- (101)-oriented α-cristobalite SiO2 with surface concentrations of 2.4 × 10¹⁴ OSi(CH3)3/cm² and 2.4 × 10¹⁴ OH/cm², intact adsorbed Zr(NMe2)4, θ = 0.61 nm⁻²: r2SCAN on r2SCAN+rVV10 geometries (remark: one of several forms of this termination) shift of the vacuum level by the adsorbate (relative to the adsorbate-free surface) 0.15 eV
- HfO2(-111) (monoclinic, hydroxylated, 2.3 terminal OH nm⁻² + 2.3 bridging OH nm⁻²), intact adsorbed MeNH2, θ = 0.76 nm⁻²: r2SCAN on r2SCAN+rVV10 geometries shift of the vacuum level by the adsorbate (relative to the adsorbate-free surface) -0.46 eV
- amorphous Al2O3 with 7.2 OH per nm², intact adsorbed Pt(MeCp)Me3, coverage 0.90 per nm²: r2SCAN on r2SCAN+rVV10 geometries (remark: one small patch, and a learned potential made the glass; the surface is metastable, as it has a lower form) shift of the vacuum level by the adsorbate (relative to the adsorbate-free surface) 0.06 eV